Computed values

Formula  Symmetry  Case  Theory  Result
Na2Ba4Ca3MgB6N12  Cm, no. 8  -  r2SCAN meta-GGA  ρ 3.78 g/cm3; formation energy ΔE_cp relative to the most competing phases 31 meV atom⁻¹; crystal binding energy relative to isolated atoms 5.20 eV/atom
La2ThScNi4  P2_1/m, no. 11  -  r2SCAN meta-GGA  V/N 21 Å³ per atom
Zn2SnSe4  I-4  -  HSE06 hybrid DFT  calculated bandgap energy 1.8 eV
Ni  P6_3/mmc, no. 194  -  PBEsol, harmonic  lowest zone-centre optic phonon wavenumber calculated with PBEsol (negative when imaginary) 106 cm⁻¹; GGA-PBEsol frequency of the top Gamma-point phonon excluding the LO shift 311 cm⁻¹; lowest phonon frequency at cell-doubling q-points (PBEsol, negative if imaginary) 59 cm⁻¹; largest imaginary phonon frequency from PBEsol (shown as negative, 0 if none) 0 cm⁻¹; ω_max (PBEsol phonons) 311 cm⁻¹; average phonon frequency (PBEsol) 212 cm⁻¹
V3Ni4Pt2  Immm  -  r2SCAN meta-GGA  ρ 11.65 g/cm3; formation energy ΔE_cp relative to the most competing phases 59 meV atom⁻¹; crystal binding energy relative to isolated atoms 5.24 eV/atom; total density of states (TDOS) at E_F 0.81 per eV per atom
ThHfO4 (1 1 -1)  P2/c, no. 13  against: InP  r2SCAN meta-GGA  semilocal ionization energy 6.93 eV; electron affinity (semilocal DFT) 1.92 eV
KLa3GeTe3  I4132  -  r2SCAN+rVV10  magnetic moment 0.0 μB/atom
Heusler Pd2HfSn (1 1 0)  Fm-3m, no. 225  -  DFT (PBEsol)  work function Φ 4.3 eV
Ba9Pd6N2 (3-1-21)  R-3, no. 148  -  r2SCAN meta-GGA  E_surf 0.5 J m-2
Ca8Sn2Te9  R-3m  -  r2SCAN meta-GGA  magnetic moment 0.0 μB/atom
Zn25Be2S26  Imm2, no. 44  -  r2SCAN meta-GGA  r2SCAN-calculated ε_inf 5.59
Pb2BiTe3I  R3m  -  r2SCAN+rVV10  ΔH_f -0.4 eV/atom
LiVF6  P-31c, no. 163  -  r2SCAN+U+rVV10  sliding barrier ΔE_slide 1.73 meV Å⁻²
HfGe11S24  P2, no. 3  -  r2SCAN+rVV10  ΔH_f -0.5 eV/atom
VBO4  I-4  -  r2SCAN+U+rVV10  V/N 13 Å³ per atom
Li4MgN2  C2/m  -  derived from HSE06, and from the study of doping limits (r2SCAN, against HSE06's band edges)  doping-limit window width 0.85 eV